Simulation summary

r2SCAN run on monoclinic K2Re3C2N2Se5 in P2_1/c finished: average partial charge on potassium by Bader partitioning = 0.88 e, average partial charge on rhenium by Bader partitioning = 0.80 e, average partial charge on carbon by Bader partitioning = 0.71 e, average partial charge on nitrogen by Bader partitioning = -1.48 e, average partial charge on selenium by Bader partitioning = -0.53 e
r2SCAN run on trigonal Zn7Al2 in P-31m finished: average partial charge on zinc by Bader partitioning = -0.16 e, average partial charge on aluminum by Bader partitioning = 0.57 e
r²SCAN+rVV10 run on rhombohedral K3Ce3MnS8 in R-3m finished: average partial charge on potassium by Bader partitioning = 0.82 e, average partial charge on cerium by Bader partitioning = 1.96 e, average partial charge on manganese by Bader partitioning = 1.30 e, average partial charge on sulfur by Bader partitioning = -1.20 e
r2SCAN run on orthorhombic BaCu2Zn in Pmmn finished: average partial charge on barium by Bader partitioning = 1.13 e, average partial charge on copper by Bader partitioning = -0.47 e, average partial charge on zinc by Bader partitioning = -0.19 e
r²SCAN+rVV10 run on monoclinic C8H23Cl2N3V in Cc finished: average partial charge on nitrogen by Bader partitioning = -1.13 e, average partial charge on hydrogen by Bader partitioning = 0.06 e, average partial charge on vanadium by Bader partitioning = 1.81 e, average partial charge on carbon by Bader partitioning = 0.20 e, average partial charge on chlorine by Bader partitioning = -0.70 e
r²SCAN+rVV10 run on triclinic BiAuBr6 in P-1 finished: average partial charge on bismuth by Bader partitioning = 1.54 e, average partial charge on gold by Bader partitioning = 0.54 e, average partial charge on bromine by Bader partitioning = -0.35 e
r²SCAN+rVV10 run on orthorhombic ScGaTe3 in Pnma finished: average partial charge on scandium by Bader partitioning = 1.69 e, average partial charge on gallium by Bader partitioning = 0.65 e, average partial charge on tellurium by Bader partitioning = -0.78 e
r2SCAN run on orthorhombic Ba4PdSi3 in Pmm2 finished: average partial charge on barium by Bader partitioning = 1.12 e, average partial charge on palladium by Bader partitioning = -1.36 e, average partial charge on silicon by Bader partitioning = -1.05 e
r2SCAN run on BaCe2NpN5 in Immm finished: average partial charge on barium by Bader partitioning = 1.45 e, average partial charge on cerium by Bader partitioning = 1.96 e, average partial charge on neptunium by Bader partitioning = 2.27 e, average partial charge on nitrogen by Bader partitioning = -1.53 e
r2SCAN run on orthorhombic Mg8Au3Bi2 in Cmmm finished: average partial charge on magnesium by Bader partitioning = 1.53 e, average partial charge on gold by Bader partitioning = -2.53 e, average partial charge on bismuth by Bader partitioning = -2.32 e
r2SCAN run on orthorhombic MgNiSn2 in Cmcm finished: average partial charge on magnesium by Bader partitioning = 1.54 e, average partial charge on nickel by Bader partitioning = -0.93 e, average partial charge on tin by Bader partitioning = -0.31 e
r2SCAN run on tetragonal Sr5MgAg2 in I4/mcm finished: average partial charge on strontium by Bader partitioning = 1.12 e, average partial charge on magnesium by Bader partitioning = -2.26 e, average partial charge on silver by Bader partitioning = -1.67 e
r²SCAN+U+rVV10 run on Fr2CuMoCl6 in Fm-3m finished: average partial charge on francium by Bader partitioning = 0.88 e, average partial charge on copper by Bader partitioning = 0.77 e, average partial charge on molybdenum by Bader partitioning = 1.70 e, average partial charge on chlorine by Bader partitioning = -0.71 e
r2SCAN run on tetragonal NaBiCr2O8 in I-4m2 finished: average partial charge on sodium by Bader partitioning = 0.90 e, average partial charge on bismuth by Bader partitioning = 2.20 e, average partial charge on chromium by Bader partitioning = 2.19 e, average partial charge on oxygen by Bader partitioning = -0.94 e
r2SCAN run on orthorhombic Ca2TaWN5 in Cmc2_1 finished: average partial charge on calcium by Bader partitioning = 1.52 e, average partial charge on tantalum by Bader partitioning = 2.47 e, average partial charge on tungsten by Bader partitioning = 2.46 e, average partial charge on nitrogen by Bader partitioning = -1.60 e
r2SCAN run on monoclinic Ba3RhGa3 in C2/m finished: average partial charge on barium by Bader partitioning = 1.09 e, average partial charge on rhodium by Bader partitioning = -1.19 e, average partial charge on gallium by Bader partitioning = -0.70 e